Calculated properties

Zr₂CO [No. 166], +0.5% axial strain in the [0001] direction by GGA-PBEsol => electronic DOS in a window of about ±0.2 eV centered on the Fermi energy 0.297 states/eV per atom, ⟨vF⟩ 6.774 10⁵ m/s, Drude ħω_p (rms average over x, y and z) 5.996 eV, intraband plasma frequency ωp (E ∥ ab) 6.795 eV, Drude ħω_p (c-axis component) 3.936 eV, direction-averaged resistivity scaling figure of merit (ρ0λ) 11.37 10⁻¹⁶ Ω m²
K₂Li₂Cd₂Se₃S [No. 5] by GGA-PBEsol => wavenumber of the lowest-lying optical phonon at the Brillouin zone centre (negative if imaginary) 48.09 cm^-1, ⟨ε∞⟩ 5.199, directionally averaged long-wavelength refractive index 2.280
WZ gallium monoarsenide, biaxial ε∥ = +3%, (112̄0) plane by r²SCAN => energy difference ΔE with respect to the unstrained lattice 19.81 meV atom⁻¹, mean in-plane stress (negative in compression) 4.462 GPa
RbBrCl₂ [No. 166] by HSE => ΘD (elastic) 116.0 K